With transition-state theory on PBEsol with r2SCAN+rVV10's prefactor, we obtain for an isolated Mo adatom on a pseudomorphic Pd monolayer on Ru(0001) (remark: not checked against measurements; functionals disagree on its spin; the added element's arrangement is assumed) a rate per path of hopping in the easiest direction (25 °C) of 7.9e+09 s⁻¹ and a rate per path of hopping in the easiest direction (100 °C) of 2.2e+10 s⁻¹. Calculations on an isolated W adatom on Cu(100) under 1.5% biaxial tensile strain with transition-state theory on PBEsol with r2SCAN+rVV10's prefactor (remark: not checked against measurements; functionals disagree on its spin) yield a rate per path of hopping in the easiest direction (25 °C) of 0.0034 s⁻¹, a rate per path of hopping in the easiest direction (100 °C) of 3.3 s⁻¹, a rate per path of hopping in the easiest direction (250 °C) of 8400 s⁻¹ and a rate per path of hopping in the easiest direction (400 °C) of 640000 s⁻¹. With transition-state theory on PBEsol with r2SCAN+rVV10's prefactor, we obtain for a single molybdenum adatom on molybdenum (110) with silicon on a quarter of the top-layer lattice sites (remark: not checked against measurements; the added element's arrangement is assumed) a rate per path of hopping in the easiest direction (25 °C) of 0.0051 s⁻¹, a rate per path of hopping in the easiest direction (100 °C) of 5.0 s⁻¹, a rate per path of hopping in the easiest direction (250 °C) of 13000 s⁻¹ and a rate per path of hopping in the easiest direction (400 °C) of 980000 s⁻¹. Calculations on a single Mn adatom on the Ta(110) surface with transition-state theory on RPBE with r2SCAN+rVV10's prefactor (remark: the same calculation in r2SCAN+rVV10 missed its lab check on barriers) yield a rate per path of hopping in the easiest direction (25 °C) of 6.2e+06 s⁻¹, a rate per path of hopping in the easiest direction (100 °C) of 8.3e+07 s⁻¹, a rate per path of hopping in the easiest direction (250 °C) of 1.6e+09 s⁻¹ and a rate per path of hopping in the easiest direction (400 °C) of 8.4e+09 s⁻¹. With transition-state theory on RPBE with PBEsol's prefactor, we obtain for a single iridium adatom on iridium (111) with chromium on a quarter of the top-layer lattice sites (remark: not checked against measurements; the program warned about an electronic state; the added element's arrangement is assumed) a rate per path of hopping in the easiest direction (25 °C) of 33000 s⁻¹, a rate per path of hopping in the easiest direction (100 °C) of 1.2e+06 s⁻¹, a rate per path of hopping in the easiest direction (250 °C) of 7.8e+07 s⁻¹ and a rate per path of hopping in the easiest direction (400 °C) of 7.7e+08 s⁻¹.